First-principles data

HSE06 run on one N atom replacing one O atom in amorphous Ga-Zn oxide (Ga:Zn atomic ratio 5:1), at an O site originally bonded to Ga at 1.81 Å, Ga at 1.84 Å, Zn at 2.08 Å (remark: a learned potential made the glass; not checked against measurements, and a related check on crystals missed; one site in one model) finished: energy change on filling the oxygen vacancy from ½N2 (charge 0 before and -1 after, Fermi level at the conduction band edge, negative if favourable) = -0.31 eV, energy change on filling the oxygen vacancy from ½N2 (charge +2 before and -1 after, Fermi level at the conduction band edge, negative if favourable) = -1.68 eV
DD-PBE0 run on N_O in low-density a-InGaZnO4 (5.24 g/cm³), at an O site originally bonded to Ga at 1.84 Å, Ga at 1.84 Å, Zn at 2.04 Å (remark: a learned potential made the glass; not checked against measurements, and a related check on crystals missed; one site in one model) finished: energy change on filling the oxygen vacancy from ½N2 (charge 0 before and -1 after, Fermi level at the conduction band edge, negative if favourable) = 0.04 eV, energy change on filling the oxygen vacancy from ½N2 (charge +2 before and -1 after, Fermi level at the conduction band edge, negative if favourable) = -1.87 eV
r²SCAN run on one N atom replacing one O atom in amorphous In-Ga oxide (In:Ga atomic ratio 1:1), at an O site originally bonded to Ga at 1.82 Å, Ga at 2.01 Å, In at 2.16 Å, In at 2.20 Å (remark: a learned potential made the glass; not checked against measurements, and a related check on crystals missed; one site in one model; includes a lasting rearrangement of the glass) finished: energy change on filling the oxygen vacancy from ½N2 (charge 0 before and -1 after, Fermi level at the conduction band edge, negative if favourable) = 0.88 eV, energy change on filling the oxygen vacancy from ½N2 (charge +2 before and -1 after, Fermi level at the conduction band edge, negative if favourable) = 1.95 eV
DD-PBE0 run on F on O's site in amorphous Ga-Zn oxide (Ga:Zn = 1:1), at an O site originally bonded to Ga at 1.80 Å, Ga at 1.83 Å, Zn at 1.95 Å (remark: a learned potential made the glass; not checked against measurements; one site in one model) finished: energy change on filling the oxygen vacancy from ½F2 (charge 0 before and +1 after, Fermi level at the conduction band edge, negative if favourable) = -3.30 eV, energy change on filling the oxygen vacancy from ½F2 (charge +2 before and +1 after, Fermi level at the conduction band edge, negative if favourable) = -5.72 eV
HSE06 (relaxed in HSE06) run on F on O's site in amorphous In-Ga oxide (In:Ga = 3:1), at an O site originally bonded to In at 2.06 Å, In at 2.07 Å, In at 2.10 Å (remark: a learned potential made the glass; not checked against measurements; one site in one model) finished: energy change on filling the oxygen vacancy from ½F2 (charge +2 before and +1 after, Fermi level at the conduction band edge, negative if favourable) = -4.03 eV
HSE06 run on one N atom replacing one O atom in amorphous In-Ga oxide (In:Ga atomic ratio 1:5), at an O site originally bonded to Ga at 1.84 Å, Ga at 1.84 Å, Ga at 1.92 Å (remark: a learned potential made the glass; not checked against measurements, and a related check on crystals missed; one site in one model) finished: energy change on filling the oxygen vacancy from ½N2 (charge 0 before and -1 after, Fermi level at the conduction band edge, negative if favourable) = -1.05 eV, energy change on filling the oxygen vacancy from ½N2 (charge +2 before and -1 after, Fermi level at the conduction band edge, negative if favourable) = -2.79 eV
HISS run on one N atom replacing one O atom in amorphous In-Zn oxide (In:Zn atomic ratio 5:1), at an O site originally bonded to Zn at 1.93 Å, In at 2.10 Å, In at 2.14 Å (remark: a learned potential made the glass; not checked against measurements, and a related check on crystals missed; one site in one model) finished: energy change on filling the oxygen vacancy from ½N2 (charge 0 before and -1 after, Fermi level at the conduction band edge, negative if favourable) = 0.74 eV, energy change on filling the oxygen vacancy from ½N2 (charge +2 before and -1 after, Fermi level at the conduction band edge, negative if favourable) = 1.63 eV
HISS run on N_O in amorphous In-Ga-Zn-O (In:Ga:Zn = 2:1:3), at an O site originally bonded to Zn at 1.88 Å, Zn at 1.92 Å, In at 2.04 Å (remark: a learned potential made the glass; not checked against measurements, and a related check on crystals missed; one site in one model) finished: energy change on filling the oxygen vacancy from ½N2 (charge 0 before and -1 after, Fermi level at the conduction band edge, negative if favourable) = 0.70 eV, energy change on filling the oxygen vacancy from ½N2 (charge +2 before and -1 after, Fermi level at the conduction band edge, negative if favourable) = 0.00 eV
DD-PBE0 run on F on O's site in amorphous In-Ga-Zn oxide (In:Ga:Zn = 5:1:6), at an O site originally bonded to Ga at 1.84 Å, In at 2.06 Å, In at 2.16 Å (remark: a learned potential made the glass; not checked against measurements; one site in one model; includes a lasting rearrangement of the glass) finished: energy change on filling the oxygen vacancy from ½F2 (charge 0 before and +1 after, Fermi level at the conduction band edge, negative if favourable) = -3.22 eV, energy change on filling the oxygen vacancy from ½F2 (charge +2 before and +1 after, Fermi level at the conduction band edge, negative if favourable) = -4.60 eV
HISS run on N on O's site in amorphous In-Zn oxide (In:Zn = 1:3), at an O site originally bonded to Zn at 1.98 Å, Zn at 2.03 Å, Zn at 2.04 Å, In at 2.06 Å (remark: a learned potential made the glass; not checked against measurements, and a related check on crystals missed; one site in one model) finished: energy change on filling the oxygen vacancy from ½N2 (charge 0 before and -1 after, Fermi level at the conduction band edge, negative if favourable) = 0.63 eV, energy change on filling the oxygen vacancy from ½N2 (charge +2 before and -1 after, Fermi level at the conduction band edge, negative if favourable) = 0.70 eV
HSE06 run on N_O in amorphous In-Ga-Zn-O (In:Ga:Zn = 1:4:1), at an O site originally bonded to Ga at 1.82 Å, Ga at 2.03 Å, Ga at 2.18 Å, In at 2.34 Å (remark: a learned potential made the glass; not checked against measurements, and a related check on crystals missed; one site in one model) finished: energy change on filling the oxygen vacancy from ½N2 (charge 0 before and -1 after, Fermi level at the conduction band edge, negative if favourable) = -0.68 eV, energy change on filling the oxygen vacancy from ½N2 (charge +2 before and -1 after, Fermi level at the conduction band edge, negative if favourable) = -1.29 eV
HISS run on Cl_O in amorphous In-Ga-Zn-O (In:Ga:Zn = 3:2:1), at an O site originally bonded to Ga at 1.88 Å, Ga at 1.89 Å, In at 2.25 Å, In at 2.29 Å (remark: a learned potential made the glass; not checked against measurements; one site in one model) finished: energy change on filling the oxygen vacancy from ½Cl2 (charge 0 before and +1 after, Fermi level at the conduction band edge, negative if favourable) = -0.91 eV, energy change on filling the oxygen vacancy from ½Cl2 (charge +2 before and +1 after, Fermi level at the conduction band edge, negative if favourable) = -2.11 eV
HISS run on F_O in amorphous In-Ga-Zn-O (In:Ga:Zn = 4:2:3), mean over sites (remark: a learned potential made the glass; not checked against measurements) finished: energy change on filling the oxygen vacancy from ½F2 (charge 0 before and +1 after, Fermi level at the conduction band edge, negative if favourable) = -4.64 eV
HSE06 run on N on O's site in amorphous In-Ga-Zn oxide (In:Ga:Zn = 4:1:1), at an O site originally bonded to Ga at 1.98 Å, In at 2.11 Å, In at 2.23 Å, In at 2.43 Å (remark: a learned potential made the glass; not checked against measurements, and a related check on crystals missed; one site in one model) finished: energy change on filling the oxygen vacancy from ½N2 (charge +2 before and -1 after, Fermi level at the conduction band edge, negative if favourable) = 1.46 eV
HSE06 (relaxed in HSE06) run on one F atom replacing one O atom in amorphous Ga-Zn oxide (Ga:Zn atomic ratio 1:5), at an O site originally bonded to Ga at 1.81 Å, Zn at 1.86 Å, Zn at 1.92 Å (remark: a learned potential made the glass; not checked against measurements; one site in one model) finished: energy change on filling the oxygen vacancy from ½F2 (charge 0 before and +1 after, Fermi level at the conduction band edge, negative if favourable) = -4.04 eV, energy change on filling the oxygen vacancy from ½F2 (charge +2 before and +1 after, Fermi level at the conduction band edge, negative if favourable) = -4.14 eV
HSE06 (relaxed in HSE06) run on Cl_O in amorphous In-Ga-Zn-O (In:Ga:Zn = 2:3:1), at an O site originally bonded to Ga at 1.84 Å, Ga at 1.87 Å, In at 2.07 Å (remark: a learned potential made the glass; not checked against measurements; one site in one model; the glass itself moved as HSE06 relaxed it) finished: energy change on filling the oxygen vacancy from ½Cl2 (charge 0 before and +1 after, Fermi level at the conduction band edge, negative if favourable) = -0.74 eV, energy change on filling the oxygen vacancy from ½Cl2 (charge +2 before and +1 after, Fermi level at the conduction band edge, negative if favourable) = -2.44 eV
r²SCAN run on N on O's site in amorphous In-Ga-Zn oxide (In:Ga:Zn = 2:1:2), at an O site originally bonded to Ga at 1.94 Å, Zn at 1.98 Å, Zn at 1.99 Å, In at 2.22 Å (remark: a learned potential made the glass; not checked against measurements, and a related check on crystals missed; one site in one model) finished: energy change on filling the oxygen vacancy from ½N2 (charge 0 before and -1 after, Fermi level at the conduction band edge, negative if favourable) = -0.07 eV, energy change on filling the oxygen vacancy from ½N2 (charge +2 before and -1 after, Fermi level at the conduction band edge, negative if favourable) = 0.21 eV
DD-PBE0 run on F on O's site in amorphous In-Ga-Zn oxide (In:Ga:Zn = 1:2:1), at an O site originally bonded to Ga at 1.85 Å, Ga at 1.86 Å, In at 2.22 Å (remark: a learned potential made the glass; not checked against measurements; one site in one model) finished: energy change on filling the oxygen vacancy from ½F2 (charge 0 before and +1 after, Fermi level at the conduction band edge, negative if favourable) = -4.44 eV, energy change on filling the oxygen vacancy from ½F2 (charge +2 before and +1 after, Fermi level at the conduction band edge, negative if favourable) = -4.60 eV
DD-PBE0 run on N_O in amorphous In-Ga-Zn-O (In:Ga:Zn = 1:1:2), at an O site originally bonded to Ga at 1.83 Å, Zn at 1.95 Å, Zn at 1.97 Å, Zn at 2.05 Å (remark: a learned potential made the glass; not checked against measurements, and a related check on crystals missed; one site in one model) finished: energy change on filling the oxygen vacancy from ½N2 (charge 0 before and -1 after, Fermi level at the conduction band edge, negative if favourable) = -0.50 eV, energy change on filling the oxygen vacancy from ½N2 (charge +2 before and -1 after, Fermi level at the conduction band edge, negative if favourable) = -2.12 eV
HSE06 run on Cl on O's site in amorphous In-Zn oxide (In:Zn = 1:2), at an O site originally bonded to Zn at 1.95 Å, Zn at 2.03 Å, In at 2.12 Å, In at 2.51 Å (remark: a learned potential made the glass; not checked against measurements; one site in one model) finished: energy change on filling the oxygen vacancy from ½Cl2 (charge 0 before and +1 after, Fermi level at the conduction band edge, negative if favourable) = -2.29 eV, energy change on filling the oxygen vacancy from ½Cl2 (charge +2 before and +1 after, Fermi level at the conduction band edge, negative if favourable) = -1.96 eV
HSE06 run on one N atom replacing one O atom in amorphous In-Zn oxide (In:Zn atomic ratio 2:1), at an O site originally bonded to Zn at 2.07 Å, Zn at 2.10 Å, In at 2.17 Å, In at 2.32 Å (remark: a learned potential made the glass; not checked against measurements, and a related check on crystals missed; one site in one model) finished: energy change on filling the oxygen vacancy from ½N2 (charge +2 before and -1 after, Fermi level at the conduction band edge, negative if favourable) = 2.24 eV
r²SCAN run on one F atom replacing one O atom in amorphous In-Ga oxide (In:Ga atomic ratio 1:2), at an O site originally bonded to Ga at 1.88 Å, Ga at 1.94 Å, Ga at 2.03 Å, Ga at 2.07 Å (remark: a learned potential made the glass; not checked against measurements; one site in one model) finished: energy change on filling the oxygen vacancy from ½F2 (charge 0 before and +1 after, Fermi level at the conduction band edge, negative if favourable) = -4.32 eV, energy change on filling the oxygen vacancy from ½F2 (charge +2 before and +1 after, Fermi level at the conduction band edge, negative if favourable) = -4.37 eV
HSE06 (relaxed in HSE06) run on N on O's site in amorphous In-Ga-Zn oxide (In:Ga:Zn = 10:1:1), at an O site originally bonded to In at 2.09 Å, In at 2.15 Å, In at 2.26 Å, In at 2.42 Å (remark: a learned potential made the glass; not checked against measurements, and a related check on crystals missed; one site in one model) finished: energy change on filling the oxygen vacancy from ½N2 (charge 0 before and -1 after, Fermi level at the conduction band edge, negative if favourable) = 0.92 eV, energy change on filling the oxygen vacancy from ½N2 (charge +2 before and -1 after, Fermi level at the conduction band edge, negative if favourable) = 1.04 eV
HISS run on N on O's site in amorphous In-Zn oxide (In:Zn = 1:1), at an O site originally bonded to Zn at 1.93 Å, Zn at 1.95 Å, In at 2.05 Å, Zn at 2.18 Å (remark: a learned potential made the glass; not checked against measurements, and a related check on crystals missed; one site in one model) finished: energy change on filling the oxygen vacancy from ½N2 (charge 0 before and -1 after, Fermi level at the conduction band edge, negative if favourable) = 0.94 eV, energy change on filling the oxygen vacancy from ½N2 (charge +2 before and -1 after, Fermi level at the conduction band edge, negative if favourable) = 0.80 eV